Computed values

Compound & Case & Method & Remark & Core-level C 1s binding energy (from the vacuum level of the adsorbate-free surface, calibrated to one measured line) [eV] \\
\hline
α-cristobalite SiO2(101) with 4.9 single silanols per nm² & C atom (in C2H6GaO3; bonded to 2 H, O and Ga) of the adsorbed product of the step O-GaMe2* + O3 → O-GaMe(CH2-OOOH)* (earlier: GaMe3 binds at O-H and loses Me as CH4), coverage 0.61 per nm² & HSE06 ΔSCF on r2SCAN+rVV10 geometries & its lab check passed, but had no case like this; the product may have lower forms & 290.82 \\